Simulation summary

Calculations on Al3In2NAs4 [Imm2] with r2SCAN yield an average Al nearest-neighbor distance of 2.321 Å.